Simulation summary

Within HSE06 hybrid DFT, Ba₂Bi₂O₅ [Pbam, no. 55] is found to have a computed minimum direct band gap of 1.74 eV.
kyawthuite (BiSbO4) [C2/c] was studied in HSE06 hybrid DFT, where its computed minimum direct band gap equals 4.40 eV and its crystallographic density Dx equals 8.26 g/cm3.